DFT results

[r²SCAN with spin–orbit coupling] Co4PtIn5 [P4/mmm]: mL(Pt) with spins along the c direction = -0.005 μ_B
[r²SCAN+U] MnCr3P6Te2O24 [P1]: Mn local moment = 4.02 μ_B
[r²SCAN+rVV10] zinc selenide (110) (F-43m) deposited on SrTa4O11(11-20) (P6322): W_sep = 0.50 J m-2, interface dipole Δ = 0.57 eV
[r²SCAN] EuIr2Si2 [I4/mmm]: EFG tensor eigenvalue Vzz for Ir = 0.44 ×10²¹ V/m², asymmetry parameter of the electric field gradient at Ir = 0.42
[HSE06 with spin–orbit coupling] Ba2YInTe5 [Cmc21], conduction electrons: peak τ-scaled power factor σS²/τ at room temperature under the constraint abs(S) ≥ 100 μV K⁻¹ = 3.8 ×10¹⁰ W/(m K² s)
[r²SCAN with spin–orbit coupling] V3Co4Zn [P4/mmm]: mL(Co) with spins along the c direction = 0.037 μ_B
[r²SCAN] FrOsF6 [R-3m], 189Os Mössbauer spectrum: Os quadrupole interaction eQV_zz = -1.35 mm/s, EFG tensor eigenvalue Vzz for Os = -1.89 ×10²¹ V/m², asymmetry parameter of the electric field gradient at Os = 0.00
[r²SCAN with HSE06 band edges] RbZn2(HPO4)(PO4) [P-1], interstitial H: transition level (+1/-1) above Ev = 3.58 eV, transition level (+1/-1) below Ec = 2.38 eV